| formula | symmetry | method | result |
|---|---|---|---|
| Mg2Pb3S5 | #12 | r²SCAN | calculated band gap 1.28 eV |
| Pb2P2O7 | C2/m | mTASK | electron effective mass m* 0.73 mₑ |